Computed values

Compound	Space group	Theory	Largest long-lived d-shell local moment in the paramagnetic state [μB]	Maximum short-time (τ = 0) d-shell moment [μB]
Cu1 Ge1 O3	P2<sub>1</sub>/c	PBEsol+DMFT	0.885	0.956